Simulation summary

* trigonal ordered Sn$_{0.25}$Si$_{0.75}$O$_{2}$ (P3): DFT (PBEsol) volume 17.6 Å³/atom
* trigonal CdHgZn$_{2}$Se$_{4}$ (P3m1): Stillinger-Weber (force field) volume 25.2 Å³/atom
* trigonal Pb$_{2}$Sc$_{2}$Se$_{5}$ (P$\bar{3}$m1): rev-vdW-DF2 density 6.275 g/cm³, mean distance to the nearest neighbour 2.826 Å, lattice constant a 4.051 Å, lattice constant c 16.74 Å, mean distance from the Sc site to its 6 nearest neighbours 2.768 Å
* orthorhombic ordered Sn$_{0.75}$Si$_{0.25}$Se$_{2}$ (Immm): MACE-MPA-0 (machine-learned potential) volume 26.7 Å³/atom
* BiSbSeTe2, sheet, +3.2% uniaxial strain in its plane, at right angles to a shortest lattice vector, other dimensions held: DFT (PBEsol) mean electron effective mass 0.09 m_e
* trigonal SnPtS$_{4}$ (P$\bar{3}$m1): PET-OMAD-S+D3(BJ) (machine-learned potential) (remark: doubtful: it relaxed to a cell whose proportions differ from the given one's by over 8%) volume 18.3 Å³/atom
* ScHfFe4 (F-43m): DFT (PBEsol) formation energy -0.35 eV/atom
* trigonal Sc$_{2}$InGaO$_{6}$ (P$\bar{3}$m1): rev-vdW-DF2 hole mass (harmonic mean over directions) 0.708 m_e